Calculated properties

- monoclinic ordered Hf₀.₅Ti₀.₅O₂ (P2₁), under uniaxial strain of +1% in the [100] direction: PBE volume per atom 11 Å^3/atom
- rutile RhO₂, under uniaxial strain of +1.5% in the [110] direction: LDA volume per atom 10 Å^3/atom